1. MoC (molybdenum monocarbide) in P-6m2, indium diffusing by the vacancy mechanism, substitutional on the Mo site, paired with V_Mo: optB86b-vdW on r2SCAN geometries (remark: not checked against measurements; the host rearranges differently round the pair and the lone vacancy) solute–vacancy binding energy (positive = attractive) 0.95 eV
2. gas-phase conversion of SiBr2(OCH3)2 to SiBr(OCH3)3 via protonolysis by CH3OH with release of HBr: ωB97M-V//ωB97X-D3(BJ) Eckart tunneling correction factor for the highest transition state at 100 °C 1, Eckart tunneling correction factor for the highest transition state at 200 °C 1, Eckart tunneling correction factor for the highest transition state at 300 °C 1, Eckart tunneling correction factor for the highest transition state at 400 °C 1